Computed values

With r2SCAN, we obtain for the (01-12) surface of rhombohedral Li2Ca3Rh7 in R-3m, No. 166 a surface energy σ of 1.42 J m-2.
Calculations on the (11-4) surface of monoclinic Ca2NdMg4Ge4 in C2/m, No. 12 with r2SCAN (remark: perhaps lowered by a distortion) yield a surface energy σ of 0.74 J m-2.
With r2SCAN, we obtain for the (001) surface of tetragonal IrPtSnP in I4mm, No. 107 a surface energy σ of 0.22 J m-2.
Calculations on the (20-21) surface of NiAs-type IrSn with PBE yield a surface energy σ of 1.37 J m-2.
Calculations on the (111) surface of orthorhombic BaRh2B2 in Fddd, No. 70 with r2SCAN yield a surface energy σ of 0.85 J m-2.
Calculations on the (01-12) surface of rhombohedral AcPaO4 in R-3m, No. 166 with r2SCAN+rVV10 yield a surface energy σ of 0.94 J m-2.
Calculations on the (101) surface of orthorhombic BaAuSn in Pnma, No. 62 with PBE yield a surface energy σ of 0.35 J m-2.
With PBE, we obtain for the (001) surface of tetragonal ReAl in P4/nmm, No. 129 a surface energy σ of 1.73 J m-2.
Calculations on the (0001) surface of hexagonal Y5Pb3 in P6_3/mcm, No. 193 with PBE yield a surface energy σ of 0.93 J m-2.
With r2SCAN, we obtain for the (221) surface of cubic ordered Mg0.5Hg0.5 in Pm-3m, No. 221 a surface energy σ of 0.66 J m-2.
With r2SCAN, we obtain for the (010) surface of orthorhombic CsAuSn2 in Cmcm, No. 63 a surface energy σ of 0.22 J m-2.
With PBE, we obtain for the (100) surface of cubic Al in Fm-3m, No. 225 a surface energy σ of 0.94 J m-2. Measurements on Al (fcc, Fm-3m) find a mean surface energy of 1.169 J/m² (polycrystal, ultrasonic measurement).
With r2SCAN, we obtain for the (0001) surface of hexagonal La3Mg3Ni2Zn in P-62m, No. 189 (spin-restricted) a surface energy σ of 0.97 J m-2.
Calculations on the (001) surface of BaRu2GeAs in I4mm (another cut) with r2SCAN yield a surface energy σ of 0.89 J m-2.
With PBE, we obtain for the (10-11) surface of HgInAsTe in R3m a surface energy σ of 0.33 J m-2.
With r2SCAN+rVV10, we obtain for the (100) surface of tetragonal PbTiO3 a surface energy σ of 1.05 J m-2.
With r2SCAN+rVV10, we obtain for the (111) surface of orthorhombic PdInCl7 in C222, No. 21 a surface energy σ of 0.21 J m-2.
Calculations on the (100) surface of beta-Sn with r2SCAN yield a surface energy σ of 0.50 J m-2. In experiments on Sn (I41/amd), the mean surface energy is 0.673 J/m² (at melting point, in vacuum, zero creep).
Calculations on the (112) surface of tetragonal SrPd2As2 in I4/mmm, No. 139 with r2SCAN yield a surface energy σ of 0.69 J m-2.
Calculations on the (101) surface of KH4F5 in I-42m (another cut) with r2SCAN+rVV10 yield a surface energy σ of 0.69 J m-2.
With r2SCAN, we obtain for the (110) surface of famatinite Cu3SbS4 in I-42m, No. 121 a surface energy σ of 0.34 J m-2.
Calculations on the (013) surface of orthorhombic Th2Ru2Al in Immm, No. 71 with r2SCAN yield a surface energy σ of 1.24 J m-2.
With r2SCAN, we obtain for the (10-11) surface of ScBe2 in P6/mmm a surface energy σ of 1.36 J m-2.
With r2SCAN+rVV10, we obtain for the (100) surface of half-Heusler TiPtSn in F-43m, No. 216 a surface energy σ of 2.20 J m-2.